Simulation summary

compound; case; method; remark; stable charge state at the a-InGaZnO4 VBM [e]; stable charge q with the Fermi energy at the amorphous InGaZnO4 conduction-band edge [e]
Al_Ga with an additional F near the a-SiO2/a-InGaZnO4 interface, model 2; 6.4 Å into the amorphous InGaZnO4 from interface 1; r²SCAN; "one site in one model; shallow levels aren't counted; the passivant doesn't stay bonded at the defect; includes a wider rearrangement of the stack; a charge that is stable in HSE06 wasn't tried in r2SCAN; its depth differs with its charge"; 1; -1